Computed values

Within r²SCAN+rVV10, tetrakis(dimethylamido)hafnium adsorbed on a full inhibitor layer of pivalic acid (bound by tBuCOOH + OH* → C5H9O2* + H2O; 3.3 per nm²), less one molecule per cell, on OH-terminated amorphous HfO2 (6.7 OH nm⁻²) (1.19 nm² supercell) (remark: not checked against measurements; one patch of a glass that a learned potential made) is found to have a molecular adsorption energy (negative if bound) of -1.05 eV.